Calculated properties

vdW-DF-cx gives TlSe-type GaInTe2 a formation energy per atom of -0.28 eV atom⁻¹.

MACE-MPA-0 (machine-learned potential) gives Ba2Sn3PbO6 (barium tin lead oxide) [P1] a formation energy per atom of -1.90 eV atom⁻¹.

PBEsol gives Sn4AsSbBr2 [P2/m] a formation energy per atom of -0.32 eV atom⁻¹.

r²SCAN+SOC predicts that Ba2Ca6ZnAg3 intermetallic [I4mm] (remark: doubtful: it includes the strain energy of another functional's geometry) has a formation energy per atom of -0.16 eV atom⁻¹.